First-principles data

amorphous gallium-zinc oxide (5:1 Ga:Zn), O atom (bonded to 2 Ga and 1 Zn at 1.84 to 1.97 Å), defect-free, quenched sample 5 by LAK on r²SCAN geometries (remark: such values missed their lab check; a learned potential made the glass) → ¹⁷O C_Q 5.19 MHz
amorphous indium-gallium oxide (2:1 In:Ga), O atom (bonded to 2 In and 1 Ga at 1.81 to 2.14 Å), defect-free, quenched sample 7 by LAK on r²SCAN geometries (remark: such values missed their lab check; a learned potential made the glass) → ¹⁷O C_Q 5.27 MHz
amorphous gallium-zinc oxide (2:1 Ga:Zn), O atom (bonded to 2 Ga and 1 Zn; 2.87 Å from the defect) at interstitial H (charge -1; as H on metal; nearest metals Zn at 1.6 Å, Ga at 1.9 Å, Ga at 2.9 Å, Ga at 2.9 Å and Ga at 3.0 Å) by r²SCAN (remark: such values missed their lab check; a learned potential made the glass; usually not the lowest form at this charge) → ¹⁷O C_Q 4.85 MHz, η_Q 0.58
amorphous indium-gallium oxide (1:5 In:Ga), O atom (bonded to 3 Ga; 2.62 Å from the defect) at an O vacancy holding one H (charge -1; as H on metal; the missing O was bonded to 1 In and 2 Ga; nearest metals In at 1.8 Å, Ga at 2.0 Å, Ga at 2.2 Å, Ga at 3.3 Å and Ga at 3.5 Å) by LAK on r²SCAN geometries (remark: such values missed their lab check; a learned potential made the glass; metals trap two of the electrons, and in HSE06 such forms are almost never as stable as charge +1) → ¹⁷O C_Q 5.18 MHz